HSE06 predicts that antisite Si on the N sublattice (Si_N) in beta-N4Si3 (P6_3/m) (charge 0, spin 1/2, on the N site with 3 Si at a mean 1.73 Å, about C3h symmetry, nucleus: Si with 3 N at 1.72 to 1.73 Å and 1 Si at 2.12 Å, 2.12 Å from the atom with the most spin, mean of 3 alike) (remark: this charge is never the stable one; the isotropic part lacks core polarization) has a ²⁹Si HFC A_xx (principal value of smallest magnitude) of 31.8 MHz, an intermediate-magnitude principal value of the ²⁹Si hyperfine tensor of 34.9 MHz and a ²⁹Si HF tensor principal value A_ii (largest in magnitude) of 39.6 MHz.

HSE06-D3(BJ) on r2SCAN+rVV10 geometries gives HCl/SiO2 (single molecule on a pristine free-standing hexagonal bilayer) (in its well within the opening) a calculated gap between the highest occupied and lowest unoccupied states at Γ for a sheet supercell of 84 atoms of 7.34 eV.

PBEsol predicts that Zn and Mo co-doped wurtzite GaN (25% and 8.33% of cation sites, respectively) (fully relaxed, single Ga32Zn12Mo4N48 SQS) (remark: not checked against measurements) has a lattice parameter a of 3.220 Å and a unit-cell parameter c of 5.225 Å.

HSE06 gives a vacancy of Si next to a vacancy of Si in diamond cubic Si (Fd-3m) (charge +1, spin 1/2, about C2h symmetry, nucleus: Si with 4 Si at 2.35 to 2.38 Å, 3.81 Å from the atom with the most spin, mean of 4 alike) (remark: the ground state is unsure; not the lowest state that a search found) a site spin magnetisation (Voronoi-cell integration) of 0.015 electrons, a s-orbital spin population in the atom's PAW sphere of 0.002 electrons, a spin-up minus spin-down p occupation in the atom's PAW sphere of 0.004 electrons and a d-orbital spin population in the atom's PAW sphere of 0.001 electrons.

PBE0-D3(BJ) gives gaseous Cr(CO)5(NH3) a molecular dipole moment of 5.87 D, an energy of the highest occupied molecular orbital of -6.40 eV, a calculated HOMO-LUMO energy gap of 4.56 eV, a ZPE correction to the electronic energy of 216.2 kJ mol⁻¹, a S°_298 of 476 J/(mol K) and a strongest IR band position (harmonic) of 2055 cm⁻¹.

r2SCAN+rVV10//rev-vdW-DF2 gives the reaction CH2CH(C)O* + O* → CHCH(C)O* + OH* on Mo(111) (remark: the same calculation in rev-vdW-DF2 missed its lab check) an activation energy E_a (reference: reactants adsorbed separately) of 1.67 eV.

HSE06 on r2SCAN geometries gives an In atom (neighbours O at 2.08, 2.12, 2.17, 2.21 and 2.42 Å; nearest metal In at 3.18 Å; 2.01 Å from the defect) at an O vacancy (charge +1; the missing O was bonded to 2 In and 1 Ga; nearest metals Ga at 1.9 Å, In at 2.0 Å, In at 2.7 Å, In at 3.3 Å and In at 3.5 Å) in amorphous InGaO_x (In/Ga = 2/1) (remark: not checked against measurements; a learned potential made the glass; it may ionize in a larger cell; this method's Ga and In couplings were 30 to 70% too small in two measured radicals; the isotropic part lacks core polarization; this form is never the stable one in HSE06) an a_iso(¹¹⁵In) of 1082 MHz, a ¹¹⁵In HFCC (smallest-magnitude principal component) of 1038 MHz, a principal value of A(¹¹⁵In) with the second-largest magnitude of 1040 MHz and a principal hyperfine parameter A_ii of ¹¹⁵In (largest in magnitude) of 1169 MHz.

r2SCAN predicts that Mg at the Ga position (Mg_Ga) in GaInO4Zn (R3m) has a magnesium Bader net charge at a total defect charge of -1 of 1.75 e.

RPBE//rev-vdW-DF2 predicts that NH* on N/Ti-terminated TiN(100) (surface cell area 1.07 nm²) (remark: not checked against measurements) has an average formation energy per adsorbate at a coverage of 0.9 nm⁻², relative to gas-phase NH3 and H2 of 0.79 eV and an average formation energy per adsorbate at a coverage of 3.7 nm⁻², relative to gas-phase NH3 and H2 of 0.91 eV.

r2SCAN+rVV10 predicts that the reaction La(HCOO)* + F* + HCOOH(g) → La(HCOO)2* + HF(g) at a top La atom (originally bonded to 9 F) on (0001) LaF3 (1.33 nm² surface cell) (remark: not checked against measurements) has an energy of reaction for ligand uptake of -0.15 eV.

r2SCAN+rVV10 predicts that polar o-Hf0.5Zr0.5O2 with 3.12% of the cations replaced by Ca and 1.56% of the O sites left vacant as compensation (in-plane lattice fixed to the polar phase's (111) plane at +2% biaxial strain, most stable orientation of this phase, one Zr16Hf15CaO63 special quasirandom structure) has a cell volume divided by the number of cation sites of 34.43 Å^3 and a half the trace of the in-plane stress tensor (tensile positive) of 6.4 GPa.

HSE06 predicts that an extra Mo atom on the S side of free-standing Janus monolayer MoSSe in the 2H phase has a lowest-energy charge state for a mid-gap Fermi level of 1 e, a q_max (stable charge states) of 1 e and a most negative stable charge state of 0.00 e.